r²SCAN predicts that Nb3MnC [P4/nmm] (remark: the magnetic order is undecided) has a maximum magnetic moment on an individual atom of 3.02 μ_B, a volume magnetization μ_0M of 0.05 T, an absolute DOS spin polarization at E_F of 10 % and an E(lowest non-FM order) − E(FM) of -333 meV per magnetic atom.

r²SCAN gives Cr6B [Cmcm] a maximum magnetic moment on an individual atom of 2.30 μ_B, a volume magnetization μ_0M of 0.00 T, an absolute DOS spin polarization at E_F of 0.00 % and an E(lowest non-FM order) − E(FM) of -165 meV per magnetic atom.

r²SCAN+U+rVV10 gives NiCoSnO5 [P-1] a maximum magnetic moment on an individual atom of 2.69 μ_B, a volume magnetization μ_0M of 0.00 T and an E(lowest non-FM order) − E(FM) of -209 meV per magnetic atom.

r²SCAN+U predicts that FeScRuO5 [I4/mmm] has a maximum magnetic moment on an individual atom of 3.70 μ_B, a volume magnetization μ_0M of 0.00 T and an E(lowest non-FM order) − E(FM) of -147 meV per magnetic atom.

r²SCAN gives AcFeGe2 [Cmcm] a maximum magnetic moment on an individual atom of 2.51 μ_B, a volume magnetization μ_0M of 0.00 T, an absolute DOS spin polarization at E_F of 0.00 % and an E(lowest non-FM order) − E(FM) of -49.8 meV per magnetic atom.

r²SCAN predicts that RbTiF4 [P4/nmm] has a maximum magnetic moment on an individual atom of 0.68 μ_B, a volume magnetization μ_0M of 0.00 T and an E(lowest non-FM order) − E(FM) of -23 meV per magnetic atom.

r²SCAN gives Mn2Ti3N3 [I4/mmm] a maximum magnetic moment on an individual atom of 2.61 μ_B, a volume magnetization μ_0M of 0.00 T, an absolute DOS spin polarization at E_F of 0.00 % and an E(lowest non-FM order) − E(FM) of -155.3 meV per magnetic atom.

r²SCAN+U gives La3Cu2GaO9 [P-3c1] a maximum magnetic moment on an individual atom of 0.88 μ_B and a volume magnetization μ_0M of 0.00 T.

r²SCAN predicts that ZrMnB4 [Pbam] has a maximum magnetic moment on an individual atom of 1.83 μ_B, a volume magnetization μ_0M of 0.00 T, an absolute DOS spin polarization at E_F of 0.00 % and an E(lowest non-FM order) − E(FM) of -8 meV per magnetic atom.

r²SCAN gives AuRuO2 [C2/m] a maximum magnetic moment on an individual atom of 0.77 μ_B, a volume magnetization μ_0M of 0.00 T and an absolute DOS spin polarization at E_F of 0.00 %.

r²SCAN+U predicts that BaCuFeF6 [P-1] (remark: the magnetic order is undecided) has a maximum magnetic moment on an individual atom of 4.05 μ_B, a volume magnetization μ_0M of 0.05 T, an absolute DOS spin polarization at E_F of 27 % and an E(lowest non-FM order) − E(FM) of -11 meV per magnetic atom.

r²SCAN gives La3Y2Si5 [Cmcm] (remark: the magnetic order is undecided) a maximum magnetic moment on an individual atom of 0.07 μ_B, a volume magnetization μ_0M of 0.04 T, an absolute DOS spin polarization at E_F of 21 % and an E(lowest non-FM order) − E(FM) of 2 meV per magnetic atom.

r²SCAN+rVV10 predicts that Mn2VS3 [P-6m2] has a maximum magnetic moment on an individual atom of 4.28 μ_B, a volume magnetization μ_0M of 0.00 T and an E(lowest non-FM order) − E(FM) of -174 meV per magnetic atom.

r²SCAN+U gives Ca2CoAlO5 [P2_1/c] a maximum magnetic moment on an individual atom of 2.88 μ_B, a volume magnetization μ_0M of 0.00 T and an E(lowest non-FM order) − E(FM) of -3 meV per magnetic atom.

r²SCAN predicts that ScCo3Ge3 [Pnma] has a maximum magnetic moment on an individual atom of 1.16 μ_B, a volume magnetization μ_0M of 0.00 T, an absolute DOS spin polarization at E_F of 0.00 % and an E(lowest non-FM order) − E(FM) of -27.6 meV per magnetic atom.

r²SCAN gives Ni2Rh2Zn [I4/mmm] (remark: the magnetic order is undecided) a maximum magnetic moment on an individual atom of 0.91 μ_B, a volume magnetization μ_0M of 0.54 T, an absolute DOS spin polarization at E_F of 70 % and an E(lowest non-FM order) − E(FM) of 1 meV per magnetic atom.

r²SCAN predicts that CuV6O15 [Fmm2] (remark: the magnetic order is undecided) has a maximum magnetic moment on an individual atom of 0.30 μ_B, a volume magnetization μ_0M of 0.02 T and an absolute DOS spin polarization at E_F of 95 %.

r²SCAN+U+rVV10 gives Mn2WO7 [C2/c] a maximum magnetic moment on an individual atom of 2.57 μ_B, a volume magnetization μ_0M of 0.00 T and an E(lowest non-FM order) − E(FM) of -11 meV per magnetic atom.

r²SCAN predicts that Nd2TiVO6 [P2_1/c] (remark: 4f moments left out) has a maximum magnetic moment on an individual atom of 1.93 μ_B, a volume magnetization μ_0M of 0.00 T and an E(lowest non-FM order) − E(FM) of -26 meV per magnetic atom.

r²SCAN predicts that V5Pd4Au6 [C2/m] has a maximum magnetic moment on an individual atom of 2.02 μ_B, a volume magnetization μ_0M of 0.00 T and an absolute DOS spin polarization at E_F of 0.00 %.

r²SCAN+U gives Na2NiIn2O5 [R3m] a maximum magnetic moment on an individual atom of 1.66 μ_B, a volume magnetization μ_0M of 0.00 T and an E(lowest non-FM order) − E(FM) of -3 meV per magnetic atom.

r²SCAN+U predicts that CuAlO3 [Fddd] has a maximum magnetic moment on an individual atom of 0.96 μ_B, a volume magnetization μ_0M of 0.00 T and an E(lowest non-FM order) − E(FM) of -9 meV per magnetic atom.

r²SCAN predicts that Fe13Sn3 [Pm-3m] has a maximum magnetic moment on an individual atom of 2.94 μ_B, a volume magnetization μ_0M of 1.86 T, an absolute DOS spin polarization at E_F of 31 % and an E(lowest non-FM order) − E(FM) of 108 meV per magnetic atom.

r²SCAN gives LaNi3Sb2O12 [P-3] (remark: the magnetic order is undecided) a maximum magnetic moment on an individual atom of 1.87 μ_B, a volume magnetization μ_0M of 0.17 T, an absolute DOS spin polarization at E_F of 100 % and an E(lowest non-FM order) − E(FM) of 0.0 meV per magnetic atom.